Simulation summary

Compound & Symmetry & Method & Mean atomic volume [Å3/atom] \\
\hline
tetragonal Li$_2$GaBS$_4$ & I$\bar{4}$, tetragonal & PET-OMAD-S (machine-learned potential) & 17.1 \\